First-principles data

We ran r²SCAN+D3(BJ) on As2Te5 (space group C2/m, no. 12) (remark: without LO-TO splitting) and found that its highest zone-center phonon is 208 cm⁻¹.
When La2S3 (lanthanum sulfide) (space group R-3, no. 148) (in the Lu2S3 lattice) is calculated with PBEsol (remark: without LO-TO splitting), the highest zone-center phonon is 409 cm⁻¹.